Computed values

Compound & Symmetry & Functional & Remark & Electron effective mass [m_e] & experiment \\
\hline
SrSnHgO2I2 & Cm, no. 8 & DFT (r2SCAN) & doubtful & 1.01 & - \\
CdPb3Ga4O10 & P1 & DFT (PBEsol) & - & 0.69 & - \\
Zn4AsPN6 & Cm, no. 8 & DFT-LDA & - & 0.29 & - \\
Sr2PdPtH8 & C2/m, no. 12 & hybrid DFT (HSE06) & - & 0.32 & - \\
RbPN2 & Fd-3m, no. 227 & TASK & - & 0.39 & - \\
In2Al3As4Bi & R3m, no. 160 & TASK & - & 0.09 & - \\
copper gallium disulfide & R-3m, no. 166 & hybrid DFT (HSE06) & - & 0.33 & CuGaS2 (I-42d): electron mass 0.13 m_e (phase-shift-difference) \\
BaCaScTaO6 & F-43m & DFT (PBEsol) & - & 0.55 & - \\
NaCa2CsCl6 & R3, no. 146 & DFT (r2SCAN) & - & 0.45 & - \\
InGa2AlSb2As2 & Cm, no. 8 & hybrid DFT (HSE06) & - & 0.06 & - \\
Ba2Ca2P2O & I4/mmm, no. 139 & SCAN & - & 0.26 & - \\
Pb4Sn2SeSTe4 & Cm, no. 8 & DFT-LDA & doubtful: the gap is so narrow that the bands may be inverted & 0.11 & - \\
CdThBr6 & C2/m, no. 12 & optB86b-vdW & - & 0.54 & - \\
HfSiGe2O8 & Cmmm, no. 65 & DFT-LDA & - & 0.35 & - \\
TaNS & R-3m, no. 166 & optPBE-vdW & - & 0.48 & - \\
CsKPdGe2 & P-6m2, no. 187 & DFT (r2SCAN) & - & 0.32 & - \\